Computed values

r²SCAN gives trigonal Cs₄SeSO₆ (space group #156) an atomic volume of 24.4 Å³/atom.

r²SCAN gives Co substituting for Ru in RuPdGa2 (space group Fm-3m) (1 in 8) a density of states N(E) averaged over approximately EF ± 0.4 eV of 0.410 states/eV per atom, a spin polarization near the Fermi level of 1.20 % and a max. atomic spin moment ms of 1.530 μB.

r²SCAN predicts that tetragonal CaSc₄Ga₅(110) surface (space group #123) (film thickness 9.5 Å) has a ⟨dNN⟩ of 2.885 Å, a height difference between the highest and lowest nuclei in the film of 8.029 Å and a closest atom–atom distance of 2.812 Å.

GGA-PBEsol predicts that tetragonal AgSb₃Te₄ (space group #139) has a density of states N(E) averaged over approximately EF ± 0.4 eV of 0.470 states/eV per atom.

SCAN predicts that a neutral vacant silicon site in tetragonal Sr₅Si₂Bi (space group #140) (32-atom host supercell) has a density of states N(E) averaged over approximately EF ± 0.4 eV of 0.403 states/eV per atom.

SevenNet-0 (machine-learned potential) gives a substitutional sulfur impurity at the oxygen site in tetragonal La₂Cd₂PSbO₂ (space group #99) (site fraction 1/8) a ΔE_sub of 3.41 eV.

GGA-PBEsol predicts that tetragonal PdRhNi₂AsP (space group #99) has an a-axis length of 3.551 Å, a unit cell dimension c of 6.032 Å, a density of 9.445 g/cm³, a ⟨dNN⟩ of 2.291 Å, an average distance between each Rh atom and its closest neighbour of 2.252 Å and an average distance between each Pd atom and its closest neighbour of 2.378 Å.

BEEF-vdW gives a neutral vacant niobium site (next to 1 Ga, 2 Nb and 3 Sn) in triclinic Nb₁₀Ga₃Sn₃ (space group #1) (32-site supercell, all Δμ = 0 relative to the elemental phases) (remark: doubtful: it includes the strain energy of another functional's geometry) a formation energy E_f of 1.69 eV.

r²SCAN predicts that the (010) surface of Sr2Cu2HfSe5 (space group C2/m) (6.0 Å film) has a surface energy of 0.74 J m-2.

HISS predicts that monoclinic RhAg₂F₈(100) surface (space group #12) (film thickness 4.8 Å) (remark: doubtful: this k-mesh is coarse for a metal) has a work function of 7.88 eV.

vdW-DF-C09 predicts that a sheet of Ga2SeS (space group R3m) (1 layer) (remark: doubtful) has an electron affinity (EA) of 3.57 eV.

HSE predicts that the (101) surface of RbIF (space group I4/mmm) (8.1 Å film) has a valence band maximum below the vacuum level of 4.94 eV.

r²SCAN predicts that tetragonal TiMn₂Ga₅ (space group #139) has an atomic volume of 14.5 Å³/atom.

r²SCAN gives a neutral Rh vacancy (site 1 of 2) in TaRu2RhAl2 (space group P4mm) (48-atom cell) an average outward movement of the atoms coordinating the defect site of -0.008 Å and a greatest distance moved by any host atom of 0.101 Å.

HSE12 predicts that monoclinic CsC₂N₅(001) surface (space group #15) (film thickness 6.0 Å) has a calculated bandgap energy of 6.32 eV.

r2SCAN+rVV10+SOC predicts that Pb substituting for Al in GaAlNP (space group P-4m2) (1 in 8) has a density of states N(E) averaged over approximately EF ± 0.4 eV of 0.062 states/eV per atom.

HSE gives tetragonal Rh₄Al (space group #87) a density of states N(E) averaged over approximately EF ± 0.2 eV of 0.675 states/eV per atom.

HSE predicts that trigonal SnGeTe₃ (space group #162) has a density of states N(E) averaged over approximately EF ± 0.4 eV of 0.291 states/eV per atom.

HSE06+D3(BJ) gives a 2D form of monoclinic Zr₂TiSnTe₈ (space group #10) (2-layer stack) a calculated bandgap energy of 0.00 eV.

r²SCAN gives a neutral vacant ruthenium site in tetragonal SrRuSi₃ (space group #107) (25-atom host supercell) a density of states N(E) averaged over approximately EF ± 0.4 eV of 0.381 states/eV per atom.

HSE gives a neutral native bismuth interstitial in tetragonal CsRbCa₂Bi₂ (space group #99) (24-site supercell, all Δμ = 0 relative to the elemental phases) (remark: doubtful: it includes the strain energy of another functional's geometry) a formation energy E_f of 1.29 eV.

HSE gives trigonal Nb₃VGa₂C₂(112̄0) surface (space group #156) (film thickness 7.7 Å) a calculated bandgap energy of 0.00 eV.

r²SCAN gives triclinic Zn₁₂Si₅GeO₂₄ (space group #1) an εs of 7.0.

r²SCAN gives a neutral vacant antimony site (8-fold site) in tetragonal SrZnSb₂ (space group #129) (32-atom host supercell) an average outward movement of the atoms coordinating the defect site of -0.036 Å and a greatest distance moved by any host atom of 0.062 Å.

GGA-PBEsol predicts that a substitutional iridium impurity at the palladium site in B2 PdCu (space group #221) (site fraction 1/16) has a ΔE_sub of 1.14 eV.

HSE predicts that a substitutional chlorine impurity at the sulfur site (site 2 of 3) in rhombohedral Zn₈S₃Se₅ (space group #160) (site fraction 1/9) has a calculated maximum gap around the Fermi energy of 1.922 eV and a calculated occupied-unoccupied gap of 0.000 eV.

r²SCAN predicts that a neutral vacant cobalt site in tetragonal LaCoAs₂ (space group #129) (32-atom host supercell) (remark: doubtful) has a density of states N(E) averaged over approximately EF ± 0.4 eV of 0.546 states/eV per atom, a spin polarization near the Fermi level of 0.80 %, a total spin magnetic moment of the cell of 4.608 μB and a max. atomic spin moment ms of 1.165 μB.

GGA-PBEsol predicts that a substitutional sulfur impurity at the chlorine site (site 2 of 2) in tetragonal Ag₄Cl₃Br (space group #121) (site fraction 1/12) (remark: doubtful) has a total spin magnetic moment of the cell of 0.331 μB and a max. atomic spin moment ms of 0.081 μB.

MACE-MPA-0 (machine-learned potential) gives a neutral vacant barium site (site 2 of 2) in trigonal LiBa₃Ru₂O₉ (space group #164) (30-site supercell, all Δμ = 0 relative to the elemental phases) a formation energy E_f of 6.97 eV.

HSE12s gives Mg2TiO4 (space group Pbam) a calculated maximum gap around the Fermi energy of 4.578 eV and a calculated occupied-unoccupied gap of 4.578 eV.

GGA-PBEsol gives a neutral vacant silicon site (site 5 of 5) in tetragonal GeSi₃ (space group #115) (supercell size: 48 atoms, chemical potential limit: Si-rich) a formation energy E_f of 2.50 eV.

HSE predicts that trigonal SrSn₂Te₃ (space group #164) has a calculated bandgap energy of 1.06 eV.